DFT results

Task: estimate the HSE result for Zn4SeS3 (I-42m).
Answer: computed band gap 3.09 eV

Measurements on CeRu4As12 (Im-3) find an optical gap of 0.1 eV (filled skutterudite, optical).
Q: What does HSE give for the cerium ruthenium arsenide CeRu4As12 (Im-3)?
A: The computed band gap is 0.00 eV.

Q: What does G0W0 with spin-orbit coupling give for HgZn2Te3 (Cc)?
A: The computed band gap is 1.30 eV.

Q: What does HSE give for rhombohedral AlBiO3?
A: The computed band gap is 4.22 eV.

Q: What does HSE give for CdMg2SSe2 (Cmc2_1)?
A: The computed band gap is 3.11 eV.

Q: What does DD-r2SCANH with spin-orbit coupling give for Sb4O5I2 (P21/c)?
A: The computed band gap is 2.78 eV.

Task: estimate the HSE result for the calcium lead titanium oxide CaPbTi2O6 (Amm2).
Answer: computed band gap 3.71 eV

Task: estimate the HSE result for Lu2TiO5 (Cmcm).
Answer: computed band gap 4.87 eV

Task: estimate the r²SCAN result for Ta2W5 (R-3m).
Answer: computed band gap 0.00 eV

Task: estimate the HSE result for P4Se5 (P2_1).
Answer: computed band gap 2.29 eV

Task: estimate the HSE result for AsCuGeTe (Pca2_1).
Answer: computed band gap 0.37 eV

Task: estimate the r2SCAN0 result for O5SSr2 (C2/m).
Answer: computed band gap 5.66 eV

Q: What does r2SCANh give for the strontium niobium oxide SrNb6O16 (Amm2)?
A: The computed band gap is 3.02 eV.

Q: What does G0W0 with spin-orbit coupling give for Cd4Te3Se (I-42m)?
A: The computed band gap is 1.46 eV.

Q: What does evGW0 give for ordered Cd0.5Zn0.5Te (I-42d)?
A: The computed band gap is 2.13 eV.

Task: estimate the HSE result for pyrochlore Lu2Ti2O7 (Fd-3m).
Answer: computed band gap 4.43 eV